DFT results

SnSi3O8 (Immm), +1.5% biaxial strain in the (010) plane
functional: PBE
energy relative to the unstrained structure: 7.344 meV/atom
mean biaxial stress (tension positive): 8.349 GPa

RuIr2NbO8 (Cmm2), -1.6% uniaxial strain along [001]
functional: MACE-MPA-0 (machine-learned potential)
energy relative to the unstrained structure: 1.536 meV/atom
applied uniaxial stress (σ > 0 for tension): -2.575 GPa

HfV2C2Si (P3m1), -3.6% biaxial strain in the (0001) plane
functional: PBE
remark: doubtful
energy relative to the unstrained structure: 30.01 meV/atom

Ta2NbWCo12 (I4/mmm), +0.8% biaxial strain in the (001) plane
functional: PET-OMAD-S (machine-learned potential)
energy relative to the unstrained structure: 1.725 meV/atom
mean biaxial stress (tension positive): 3.037 GPa

antifluorite Be2Si, +0.5% biaxial strain in the (001) plane
functional: SevenNet-l3i5 (machine-learned potential)
energy relative to the unstrained structure: 0.108 meV/atom
mean biaxial stress (tension positive): 0.289 GPa

Ag2CuSn (P21/m), +2.4% biaxial strain in the (001) plane
functional: PBE
remark: doubtful
energy relative to the unstrained structure: 3.024 meV/atom

Ge5SiN8 (I-4), -1.5% biaxial strain in the (001) plane
functional: PBE
remark: doubtful
energy relative to the unstrained structure: 4.105 meV/atom

MgZn2O3 (Cmc21), -1% biaxial strain in the (010) plane
functional: PET-OMAD-S+D3(BJ) (machine-learned potential)
energy relative to the unstrained structure: 1.243 meV/atom
mean biaxial stress (tension positive): -1.683 GPa

Y3Sc3InN7 (R3m), +1.5% uniaxial strain along [0001]
functional: PET-OMat-S (machine-learned potential)
energy relative to the unstrained structure: 2.728 meV/atom
applied uniaxial stress (σ > 0 for tension): 4.529 GPa

Cs2ZnBr4 (Pnma), +0.5% uniaxial strain along [010]
functional: PET-MAD-S 1.6 (machine-learned potential)
energy relative to the unstrained structure: 0.060 meV/atom
applied uniaxial stress (σ > 0 for tension): 0.093 GPa

Ni3GeSi2 (Pmm2), +1% biaxial strain in the (001) plane
functional: MACE-MPA-0 (machine-learned potential)
energy relative to the unstrained structure: 1.968 meV/atom
mean biaxial stress (tension positive): 2.575 GPa

HfSnSi2O8 (I-4m2), -1.5% biaxial strain in the (001) plane
functional: MACE-MPA-0 (machine-learned potential)
energy relative to the unstrained structure: 5.528 meV/atom
mean biaxial stress (tension positive): -5.563 GPa

β-Li3AsO4, +2.4% uniaxial strain along [001]
functional: PET-OMAD-S (machine-learned potential)
energy relative to the unstrained structure: 2.110 meV/atom
applied uniaxial stress (σ > 0 for tension): 2.621 GPa

Pt5AgCu3Al3 (P2/m), -3% biaxial strain in the (100) plane
functional: PBEsol
remark: doubtful
energy relative to the unstrained structure: 27.06 meV/atom

TiVSi4 (Amm2), -2.4% biaxial strain in the (010) plane
functional: SevenNet-l3i5 (machine-learned potential)
energy relative to the unstrained structure: 7.507 meV/atom
mean biaxial stress (tension positive): -3.584 GPa

Pt3Ta2Se8 (Pbam), -3% biaxial strain in the (001) plane
functional: PBEsol
energy relative to the unstrained structure: 9.323 meV/atom
mean biaxial stress (tension positive): -2.337 GPa